## W2O3(PO4)2 in Pnma, carbon-for-oxygen substitution (C_{O}), 4c site (0.33, 0.25, 0.52)
r²SCAN with HSE06 band edges results
no. of unpaired e⁻ (charge +2): 0.00
no. of unpaired e⁻ (charge +1): 1
no. of unpaired e⁻ (charge 0): 0.00

## YBi(PO4)2 in I-4m2, chlorine-for-oxygen substitution (Cl_{O}), 8i site at (0.32, 0, 0.1), under the growth conditions most favorable for the defect
r²SCAN with HSE06 band edges results
E_form (EF at midgap): 2.57 eV

## CdAs2 in I4_122, hydrogen in an interstitial position (H_{i})
r²SCAN+rVV10 with HSE06 band edges results
(+/0) level relative to the valence band maximum: 0.92 eV
(+/0) level's depth below the conduction band minimum: 0.01 eV

## β-NiB4O7(110) slab, top layer BO, then 3 O
r²SCAN+U results
local moment on the nickel atoms nearest the surface: 1.70 μ_B